Simulation summary

Calculations on ordered SnS0.25Se0.25Te0.5 [Pm, No. 6] with r²SCAN+rVV10 yield a V/N of 29.4 Å³ per atom.